First-principles data

formula; symmetry; system; functional; remark; result
Sc in place of one Al atom in the top plane of the Al/Sc-terminated Al3Sc(111) surface; -; -; rev-vdW-DF2; this method missed its lab check on pure metals; "reaction energy ΔE for host + Sc(s) → Sc-substituted host + Al(s) 0.32 eV; ΔE_seg (this site minus the equivalent site at 4.9 Å depth) -0.43 eV"
gaseous ZnPh2; -; name: diphenylzinc; binary-encounter-Bethe (BEB) theory on Hartree-Fock orbitals with an ωB97M-V threshold; not checked against measurements; "maximum total ionisation cross section by electron impact 27.9 Å²; electron energy at the ionization cross section maximum 74 eV"
IGZO (InGaZnO4); P2/m; defect pair of a Zn-on-Ga antisite and a Ga-on-Zn antisite, cation-ordered phase, lowest-total-energy configuration at each defect charge; HSEsol; "the supercell may bias an open shell's anisotropy; not checked against measurements"; "linear strain dependence of the formation energy under in-plane biaxial tension on (001), defect charge +1, Fermi level pinned at the valence band edge 32 meV/%; strain derivative of the defect formation energy under uniaxial tension along [100], charge state +1, Fermi level at the VBM 4 meV/%"
bare Ru(0001); -; "surface Ru atom (bonded to 9 Ru, and to N of the adsorbate; 0.1 Å above the adsorbate-free surface's top heavy atom) beside reacted N2O (split into N2 (on Ru) and O (on Ru)), coverage 0.99 per nm²"; PBEsol ΔSCF on r²SCAN+rVV10 geometries; other products may be lower; "binding energy Eb of the ruthenium 3d5/2 level with respect to the Fermi energy after calibration to one experimental line 279.95 eV; ruthenium 3d5/2 core-electron binding energy shift (ΔCEBE) from the same level in the substrate -0.05 eV"
oxygen at the coincidence-lattice interface of iridium (111) with the aluminum-terminated (0001) face of α-phase Al2O3; -; 0.77 nm² of interface per solute atom, surface cell ratio 3:1, relative rotation 30°, residual Al2O3 strain -1.1% / -1.1%; DFT-r2SCAN; "not checked against measurements; an idealized interface, with no sites tried inside the Al2O3; the cell's two interfaces act on each other across the thin layer"; solute free-surface segregation energy, Al2O3 fracture surface vs bulk Ir substitutional site (negative if favourable) -0.99 eV
gas-phase dissociative ionization e⁻ + RuCpH(CO)2 → RuCp(CO)2⁺ + H + 2 e⁻; -; -; B2GP-PLYP-D3(BJ)//ωB97X-D3(BJ); not checked against measurements; thermochemical threshold at 0 K 10.08 eV
HfSi; Pnma; (111) surface, outer planes as cut: Si/Si/Hf/Si at depths of 0.0/0.4/1.0/1.2 Å, axes: 6.9 × 3.8 × 5.2 Å; optB88-vdW//rev-vdW-DF2; not checked against measurements; surface energy per unit area (at mid-range chemical potentials) 1.82 J/m^2
Al(N(CH3)2)(dmap) adsorbed on Al-terminated θ-CuAl2(001); -; dmap: 1-dimethylamino-2-propoxide; r²SCAN+rVV10//rev-vdW-DF2; the same calculation in rev-vdW-DF2 missed its lab check; formation energy w.r.t. Al(s) + CH4(g) + H2O(g) + NH3(g) + H2(g) 3.59 eV